{"compound": "B2 ruthenium monoaluminide", "system": "Cu-on-Al substitution, substituted fraction x = 1/16", "method": "PET-OMat-S (machine-learned potential)", "ΔE_sub [eV]": 2.10}
{"compound": "InZnCa", "space_group": "#157", "system": "Ga-on-Zn substitution, substituted fraction x = 1/9", "method": "BEEF-vdW", "remark": "doubtful: it includes the strain energy of another functional's geometry", "ΔE_sub [eV]": -0.23}
{"compound": "Al3Ag4MgCa2", "space_group": "#115", "system": "Mn-on-Mg substitution, substituted fraction x = 1/4", "method": "PBEsol", "ΔE_sub [eV]": 1.29}
{"compound": "Sc7Y", "space_group": "#225", "system": "Zr-on-Y substitution, substituted fraction x = 1/4", "method": "HSE06", "ΔE_sub [eV]": -0.32}
{"compound": "ordered HfS0.8Se1.2", "space_group": "#2", "system": "Cl-on-S substitution (site 2 of 2), substituted fraction x = 1/8", "method": "rev-vdW-DF2", "ΔE_sub [eV]": -0.10}
{"compound": "Pt6AuIn", "space_group": "P4/mmm", "system": "Ga substituting for Pt (next to 4 Au and 8 Pt), 1 in 24", "method": "PET-OMat-S (machine-learned potential)", "ΔE_sub [eV]": -1.19}
{"compound": "Ag3KRb2Sb2", "space_group": "#166", "system": "Sr-on-K substitution, substituted fraction x = 1/4", "method": "rSCAN", "remark": "doubtful: it includes the strain energy of another functional's geometry", "ΔE_sub [eV]": 0.59}
{"compound": "SnAsTe3", "system": "Pb-on-As substitution in a sheet, substituted fraction x = 1/7", "method": "r2SCAN+SOC", "remark": "doubtful: it includes the strain energy of another functional's geometry", "ΔE_sub [eV]": -0.73}